Calculated properties

Within DD-PBE0 on HSE06 geometries, interstitial Nb (Nb_i) in c-silicon (charge +1, spin 1, about C3v symmetry, nucleus: Si with 4 Si at 2.35 to 2.36 Å, 5.95 Å from the atom with the most spin, mean of 6 alike) (remark: sensitive to the k-mesh; the isotropic part lacks core polarization) is found to have an isotropic ²⁹Si hyperfine coupling a of -3.75 MHz and an axial ²⁹Si hyperfine coupling b (A∥ = a + 2b) of -0.59 MHz.

Within HSE06 hybrid DFT, B on C's site next to O on C's site in 4H-SiC [P63mc] (4H polytype, charge 0, spin 1/2, on the hexagonal site of C and the quasi-cubic site of C, about Cs symmetry, nucleus: Si with 4 C at 1.88 to 1.89 Å, 2.91 Å from the atom with the most spin) (remark: the isotropic part lacks core polarization) is found to have an isotropic ²⁹Si hyperfine coupling a of -22.6 MHz and an axial ²⁹Si hyperfine coupling b (A∥ = a + 2b) of -2.22 MHz.

Fe on Si's site in Si2N2O [Cmc21] (charge +1, spin 3/2, about C1 symmetry, nucleus: Si with 1 O at 1.61 Å and 3 N at 1.71 to 1.76 Å, 3.14 Å from the atom with the most spin) was studied in PBEsol on HSE06 geometries (remark: the ground state is unsure; the isotropic part lacks core polarization), where its isotropic ²⁹Si hyperfine coupling a equals -6.17 MHz and its axial ²⁹Si hyperfine coupling b (A∥ = a + 2b) equals -0.82 MHz.

Within DD-PBE0 on HSE06 geometries, an Al–C defect pair (AlSi–CN) in β-silicon nitride [P6_3/m, hexagonal] (charge +1, spin 1/2, on the N site with 3 Si at a mean 1.73 Å, about C1 symmetry, nucleus: Si with 3 N at 1.71 to 1.73 Å and 1 C at 1.93 Å, 1.93 Å from the atom with the most spin, the lower in isotropic coupling's size of 2 such) (remark: the isotropic part lacks core polarization) is found to have an isotropic ²⁹Si hyperfine coupling a of 7.25 MHz and an axial ²⁹Si hyperfine coupling b (A∥ = a + 2b) of -2.42 MHz.